Within GGA-PBEsol, the (010) surface of MnFe3 (Cmmm) (3.9 Å film) (remark: doubtful) is found to have a surface formation energy of 2.78 J m-2.
the (110) cubic zinc monosulfide surface (9.5 Å film) was studied in DFT-LDA, where its computed lowest direct bandgap equals 2.217 eV. When bulk ZnS (sphalerite, F-43m) is measured, the band gap is 3.6 eV (at Γ).
GaAl7N8 (Cm) was studied in DFT-LDA, where its lattice constant a equals 20.64 angstrom, its lattice constant b equals 3.102 angstrom and its length of lattice vector c equals 5.371 angstrom.
ordered Hf₀.₅Ti₀.₅Se₂ (P3̄m1) was studied in r2SCAN+D3(BJ), where its lattice constant a equals 3.653 angstrom and its length of lattice vector c equals 12.22 angstrom.
Within LAK, a Se substitutional on Cl (SeCl) in rubidium chloride (RbCl) (R3̄m) (under +1% of biaxial strain in the (111) plane, 1 in 16) is found to have a net spin magnetisation per cell of 1 μ_B and a highest spin magnetic moment among all atomic sites of 0.529 μ_B.
the (010) TiGeO₄ surface (Cmmm) (9.6 Å film) was studied in GGA-PBE (remark: doubtful: it includes the strain energy of another functional's geometry), where its surface formation energy equals 0.96 J m-2.
A thin (110)-oriented layer of indium metal (In) (about 13 Å thick, with Ag for the outermost In) was studied in GGA-PBEsol, where its average DOS within approximately ±0.2 eV of the Fermi level equals 0.363 states/eV per atom.
Within GGA-PBE, the (001) ZrTa₂C₃ surface (Immm) (14.5 Å film) is found to have a surface formation energy of 3.64 J m-2.
the (0001) ScCd₃ surface (P6₃/mmc) (9.8 Å film) was studied in GGA-PBE (remark: doubtful), where its average DOS within approximately ±0.2 eV of the Fermi level equals 0.691 states/eV per atom.
Within GGA-PBEsol, a neutral Ge-on-Te antisite defect (GeTe) in germanium(II) telluride (GeTe) (Cm) (under -1.6% of biaxial strain in the (10-10) plane, 32-atom cell) is found to have an average outward relaxation of the first-neighbor shell around the defect of -0.208 angstrom and a largest atomic shift in the host crystal of 0.314 angstrom.
The (112̄0) facet of calcium carbodiimide (CaCN₂) (R3̄m) (3.7 Å film) was studied in HSE06@PBE, where its E_vac − E_VBM equals 6.23 eV.
A H substitutional on F (HF) in chromic fluoride (CrF₃) (R3̄c) (1 in 24) was studied in GGA-PBE, where its net spin magnetisation per cell equals 24 μ_B and its highest spin magnetic moment among all atomic sites equals 2.844 μ_B.
Within GGA-PBE, the (010) ScCu₃In₂O₆ surface (C2/m) (9.8 Å film) is found to have a CBM depth below vacuum of 3.73 eV.
A neutral Ge vacancy (VGe) (next to 2 S and 1 Se) in a sheet of ordered GeS₀.₅Se₀.₅ (36-atom cell, from the pure elements) was studied in GGA-PBEsol, where its formation energy equals 0.79 eV.
CuAu-ordered In₀.₅Ga₀.₅Sb was studied in DFT-LDA, where its lattice constant a equals 4.427 angstrom and its length of lattice vector c equals 6.265 angstrom.
Hf substituting for Ti in α-Ti (P63/mmc) (under +1.6% of biaxial strain in the (0001) plane, 1 in 36) was studied in GGA-PBEsol, where its ΔE_sub equals 0.10 eV.
Within GGA-PBEsol, Na3Li3Cl4Br2 (C2/m) (remark: doubtful: the cell and its end members may not have kept one structure) is found to have an energy relative to the composition-weighted average of Li₃Cl₂Br and Na₃Cl₂Br in their Immm forms of 18.60 meV per atom.
rutile VO2 (P42/mnm) was studied in GGA-PBEsol (remark: doubtful), where its average DOS within approximately ±0.2 eV of the Fermi level equals 0.808 states/eV per atom.
A (11-20) film of GaAlN2 (about 8 Å thick) was studied in r2SCAN meta-GGA, where its CBM depth below vacuum equals 3.33 eV.
An atomically thin sheet of ordered CrI₀.₅ClBr₁.₅ was studied in GGA-PBE, where its E_vac − E_VBM equals 6.22 eV.
Within PBE+D3, the (001) KO₄Cl surface (Pnma) (7.4 Å film) (remark: doubtful: it includes the strain energy of another functional's geometry) is found to have a surface formation energy of 0.23 J m-2.
Within GGA-PBE, Pt3ZnNi2 (C2/m) is found to have a Zn–neighbour distance averaged over the 12 closest atoms of 2.707 angstrom and a Ni–neighbour distance averaged over the 12 closest atoms of 2.689 angstrom.
the (112̄0) ordered GaAs₀.₈Sb₀.₂ surface (R3m) (6.1 Å film) was studied in MACE-MPA-0 (machine-learned potential), where its surface formation energy equals 0.52 J m-2.
TiFe3N (Pm-3m) was studied in RPBE, where its magnetic moment per atom equals 0.29 μB/atom.
HfSi₂N₄ (P2₁/m) was studied in HSE06@PBE, where its computed VBM–CBM gap equals 3.58 eV.
Si substituting for Sb (3-fold site) in a sheet of Bi2Sb2SeTe2S3 (25% Si) was studied in HSE06@PBE, where its E_vac − E_VBM equals 5.25 eV.
CoNiGe₂Si₂ (R3m) was studied in r2SCAN meta-GGA, where its average DOS within approximately ±0.4 eV of the Fermi level equals 0.221 states/eV per atom.
A Ge substitutional on Sb (GeSb) in ordered InP₀.₅Sb₀.₅ (P3m1) (under +0.5% of biaxial strain in the (0001) plane, 1 in 9) was studied in DFT-LDA, where its average DOS within approximately ±0.4 eV of the Fermi level equals 0.114 states/eV per atom.
Within rev-vdW-DF2, CrPt3Se8 (P2/m) is found to have a computed VBM–CBM gap of 0.00 eV.
Within MACE-MPA-0 (machine-learned potential), Al₁₂AgAu₃ (Im3̄m) is found to have an ω_max(Γ) of the simulation cell of 282.3 1/cm and an energy relative to the composition-weighted average of Al₃Ag and Al₃Au in their Pm3̄m forms of 1.965 meV per atom.
A P substitutional on S (PS) (next to 3 Sn) in MoSn₃S₈ (R3̄m) (1 in 16) was studied in PET-OMAD-S (machine-learned potential), where its ΔE_sub equals 1.41 eV.
Within WC, a thin (001)-oriented layer of W₂Re (about 13 Å thick ({110} on the underlying cubic axes), with Mo for the outermost W) is found to have a computed VBM–CBM gap of 0.00 eV.